DFT results

HSE06 gives Cu on Si's site in 3C-SiC (F-43m) (3C polytype, charge +1, spin 1, about C3v symmetry, nucleus: Si with 4 C at 1.87 to 1.90 Å, 3.13 Å from the atom with the most spin, mean of 3 alike) (remark: the isotropic part lacks core polarization) a weakest principal silicon-29 hyperfine coupling of -2.41 MHz, a middle principal silicon-29 HFC value by magnitude of -2.66 MHz and a silicon-29 hyperfine interaction along the principal axis of strongest coupling of -3.85 MHz.